DFT results

At the rev-vdW-DF2 level, the band of the torsion of OH bonded to Si (one mode per cell) at the reacting site after the step Hf-O-H* + HfCl4 → Hf-O-HfCl3* + HCl (earlier: HfCl4 binds at O-H and loses Cl as HCl, then H2O replaces the grafted group's Cl with OH, releasing HCl (three times)) on α-cristobalite SiO2(101) surface with 4.9 single silanol groups per nm² (computational cell 1.6 nm² in area) (remark: not checked against measurements; the product may have lower forms; less sure, as it couples to atoms that were held) shows an out-of-plane IR intensity per cell of 0.3 km/mol.
At the DFT (PBEsol) level, the band of the N-H stretch of NH bonded to two Si (one mode per cell) at the reacting site after the step N-H* + HfCl4 → N-HfCl3* + HCl on β-Si3N4(0001) with 6.0 NH2 and 6.0 NH per nm² (1.5 nm² cell) (remark: not checked against measurements; the product may have lower forms; rough, from few k-points) shows an in-plane infrared intensity Ix + Iy per cell of 15 km/mol.
At the rev-vdW-DF2 level, the band of the rock of SiH2 bonded to N and O (one mode per cell) at the reacting site before the step O-H* + O-SiH2(NEt2)* → (O)2SiH2* + HNEt2 (earlier: SiH2(NEt2)2 binds at O-H and loses NEt2 as HNEt2) on amorphous InGaZnO4 with 6.9 OH/nm² (computational cell 1.2 nm² in area) (remark: not checked against measurements; one small patch, and a learned potential made the glass) shows an out-of-plane IR intensity per cell of 13 km/mol.
At the rev-vdW-DF2 level, the band of the symmetric Si-C stretch of CH3 bonded to Si (one mode per cell) at the reacting site before the step O-SiMe3* + TiCl4 → O-TiCl3* + SiMe3Cl (earlier: SiMe3(NMe2) binds at O-H and loses NMe2 as HNMe2) on hydroxylated α-Al2O3(0001) surface with 15.3 bridging OH groups per nm² (computational cell 1.4 nm² in area) (remark: not checked against measurements) shows an out-of-plane IR intensity per cell of 16 km/mol.